Crystal & Symmetry & Functional & Volume [Å³ per atom] \\
\hline
SeO & Ama2, #40 & rev-vdW-DF2 & 17 \\
Sn$_{3}$PdPt$_{2}$LaCa$_{2}$ & Amm2, #38 & DFT (PBEsol) & 22 \\
Ti2Al2WRu3 & P4mm & HSE06 hybrid DFT & 14 \\
Ni$_{3}$Ru$_{3}$Mo$_{4}$ & P3m1, #156 & r2SCAN meta-GGA & 14 \\